First-principles data

When Pd replacing Mg in wurtzite-derived Mg₂PN₃ (1/12 substitution) is calculated with DFT-r2SCAN, the energy of substitution is 4.46 eV.